Simulation summary

1. RuO(ads) on Zn-precovered Ru(0001) with an Zn areal density of 13.8 × 10^14 cm⁻², 1.02 nm² of surface per periodic cell: rev-vdW-DF2 closest Ru(ads)–Zn(surf) contact 2.56 Å, shortest adsorbate-surface Ru-Ru bond length 2.59 Å, closest O(ads)–Zn(surf) contact 2.01 Å, Ru–O bond distance in the adsorbate 1.89 Å